First-principles data

* orthorhombic Co4Hf3P4 (Immm): r²SCAN density of states at the Fermi level 0.24 per eV per atom
* orthorhombic Sn4Ni (Ccce): r²SCAN density of states at the Fermi level 0.44 per eV per atom
* tetragonal PdWNb (P4/nmm): r²SCAN density of states at the Fermi level 0.50 per eV per atom
* LaAgBi2 (P4/nmm): r2SCAN+rVV10 density of states at the Fermi level 0.31 per eV per atom
* cubic CrNi3Se4 (P-43m): r²SCAN density of states at the Fermi level 0.70 per eV per atom
* tetragonal V2Ac3N6 (I4/mmm): r²SCAN density of states at the Fermi level 0.23 per eV per atom
* monoclinic CoFeAs6 (C2/m): r²SCAN density of states at the Fermi level 0.033 per eV per atom
* tetragonal Co4Mn3Cr (I4/mmm): r²SCAN density of states at the Fermi level 0.49 per eV per atom
* hexagonal InNi2Sc (P6_3/mmc): r²SCAN density of states at the Fermi level 0.66 per eV per atom
* tetragonal Ga2AgS4 (P-42m): r²SCAN density of states at the Fermi level 0.58 per eV per atom
* triclinic La2CP (P1): r²SCAN density of states at the Fermi level 0.36 per eV per atom
* orthorhombic Ga5Ir2Sc5 (Immm): r²SCAN density of states at the Fermi level 0.61 per eV per atom
* orthorhombic AlZn5Ca2 (Cmcm): r²SCAN density of states at the Fermi level 0.50 per eV per atom
* Pd7Pt2Ga2 (Imm2): r²SCAN density of states at the Fermi level 0.60 per eV per atom
* rhombohedral Pa3ThO8 (R-3m): r²SCAN density of states at the Fermi level 0.44 per eV per atom
* Rh2CuZn (P4/mmm): r²SCAN density of states at the Fermi level 0.77 per eV per atom
* orthorhombic Zn3Y (Pnma): r²SCAN density of states at the Fermi level 0.42 per eV per atom
* orthorhombic Pd5MnMg2 (Pbam): r²SCAN density of states at the Fermi level 0.29 per eV per atom
* tetragonal Zn2Pt4HfMg (P4/mmm): r²SCAN density of states at the Fermi level 0.28 per eV per atom
* monoclinic InNi2Ho4Ge4 (C2/m): r²SCAN density of states at the Fermi level 0.29 per eV per atom
* Ca4Pd3 (C2/m): r²SCAN density of states at the Fermi level 0.49 per eV per atom
* monoclinic NpRhKSe3 (P2_1/m): r2SCAN+rVV10 density of states at the Fermi level 0.34 per eV per atom
* tetragonal Sn4Au3CuSr2 (P-4m2): r²SCAN density of states at the Fermi level 0.35 per eV per atom
* tetragonal AuPt6Mn (P4/mmm): r²SCAN density of states at the Fermi level 0.82 per eV per atom
* tetragonal GaPt4Mg5 (P4/mmm): r²SCAN density of states at the Fermi level 0.32 per eV per atom
* monoclinic Ag4Cl6F (C2): r2SCAN+rVV10 density of states at the Fermi level 0.52 per eV per atom
* TiNbNi (Fmmm): r²SCAN density of states at the Fermi level 0.86 per eV per atom
* tetragonal IrNiNb2 (P4/mmm): r²SCAN density of states at the Fermi level 0.76 per eV per atom
* orthorhombic Al5Cu2Ba (Immm): r²SCAN density of states at the Fermi level 0.24 per eV per atom
* orthorhombic PtRuNiV (Pmmm): r²SCAN density of states at the Fermi level 0.61 per eV per atom
* Zr4CTe5 (C2/m): r2SCAN+rVV10 density of states at the Fermi level 0.53 per eV per atom
* orthorhombic Ti3CS (Cmcm): r²SCAN density of states at the Fermi level 0.43 per eV per atom